Simulation summary

Within PET-OMat-S (machine-learned potential), VMo7 in P4/mmm is found to have a frequency of the lowest Γ-point optical mode (negative values denote imaginary frequencies) of 147.3 1/cm. Within PBEsol, CoPt5Zn4 in P4/mmm, no. 123 is found to have a frequency of the lowest Γ-point optical mode (negative values denote imaginary frequencies) of 41.80 1/cm. ordered Sn1.5Si1.5Pb2 in Imm2, no. 44 was studied in PET-OMAD-S (machine-learned potential), where its frequency of the lowest Γ-point optical mode (negative values denote imaginary frequencies) equals 16.79 1/cm. C8H10N2O3 in Cc, no. 9 (P = 2 GPa) was studied in rVV10, where its frequency of the lowest Γ-point optical mode (negative values denote imaginary frequencies) equals 62.06 1/cm. Within PET-OMat-S (machine-learned potential), BaPd3Ni2 in P6/mmm, no. 191 is found to have a frequency of the lowest Γ-point optical mode (negative values denote imaginary frequencies) of 76.63 1/cm. Within HSE06, Ni4CoAl5 in P4/mmm, no. 123 is found to have a frequency of the lowest Γ-point optical mode (negative values denote imaginary frequencies) of 100.7 1/cm. ordered TaSe0.75S1.25 in R3m, no. 160 was studied in rVV10, where its frequency of the lowest Γ-point optical mode (negative values denote imaginary frequencies) equals 78.30 1/cm. Hf5Al4 in P63/mcm was studied in PBEsol, where its frequency of the lowest Γ-point optical mode (negative values denote imaginary frequencies) equals 43.19 1/cm. Ga2Al2NSb3 in Cm, no. 8 was studied in PET-OMat-S (machine-learned potential), where its frequency of the lowest Γ-point optical mode (negative values denote imaginary frequencies) equals -108.1 1/cm. PbHg5Se6 in C2/m, no. 12 was studied in PBEsol, where its frequency of the lowest Γ-point optical mode (negative values denote imaginary frequencies) equals 23.50 1/cm. Within PBEsol, Li2MgY3S6 in C2/m, no. 12 is found to have a frequency of the lowest Γ-point optical mode (negative values denote imaginary frequencies) of 103.7 1/cm. Within SevenNet-l3i5 (machine-learned potential), Ba2CuO2F2 in I4/mmm, no. 139 is found to have a frequency of the lowest Γ-point optical mode (negative values denote imaginary frequencies) of 81.65 1/cm. Within HSE06, SrRh2Se6 in P-31m, no. 162 is found to have a frequency of the lowest Γ-point optical mode (negative values denote imaginary frequencies) of -38.46 1/cm. Pt2NiAuAl6 in P3m1, no. 156 was studied in EAM (force field), where its frequency of the lowest Γ-point optical mode (negative values denote imaginary frequencies) equals 17.66 1/cm. ScGa2AlN4 in I-4, no. 82 was studied in PBEsol, where its frequency of the lowest Γ-point optical mode (negative values denote imaginary frequencies) equals 202.1 1/cm, its orientationally averaged electronic relative permittivity ε_r,∞ equals 5.965, its zero-frequency electronic refractive index (directional average) equals 2.442 and its signed birefringence (n_ε − n_ω) equals 0.008. Pb3Sn2HgTe6 in C2/m, no. 12 was studied in PBEsol, where its frequency of the lowest Γ-point optical mode (negative values denote imaginary frequencies) equals 19.53 1/cm. Within r2SCAN, Cu4CdAl in C2/m, no. 12 is found to have a frequency of the lowest Γ-point optical mode (negative values denote imaginary frequencies) of 55.76 1/cm. InGaAlSb3 in P3m1, no. 156 was studied in r2SCAN, where its frequency of the lowest Γ-point optical mode (negative values denote imaginary frequencies) equals 36.66 1/cm. MnAg3 in I4/mmm, no. 139 was studied in r2SCAN (remark: not the ground state), where its frequency of the lowest Γ-point optical mode (negative values denote imaginary frequencies) equals 79.65 1/cm. Within PBEsol, ordered AgCl0.5I0.5 in P3m1, no. 156 (+1.5% [11-20] uniaxial strain) is found to have a frequency of the lowest Γ-point optical mode (negative values denote imaginary frequencies) of 15.39 1/cm. Within vdW-DF-C09, SrY2Cl8 in P4/mmm, no. 123 is found to have a frequency of the lowest Γ-point optical mode (negative values denote imaginary frequencies) of -54.46 1/cm. Within PET-OMAD-S (machine-learned potential), Mg3Zn5S6Te2 in P3m1, no. 156 is found to have a frequency of the lowest Γ-point optical mode (negative values denote imaginary frequencies) of 20.59 1/cm. Within LDA, AlB2-type CrB2 (under biaxial strain of -1.5% in the (0001) plane) is found to have a frequency of the lowest Γ-point optical mode (negative values denote imaginary frequencies) of 442.1 1/cm. Within SevenNet-0 (machine-learned potential), Hf5Mn4Ru in P4/mmm, no. 123 is found to have a frequency of the lowest Γ-point optical mode (negative values denote imaginary frequencies) of 25.06 1/cm.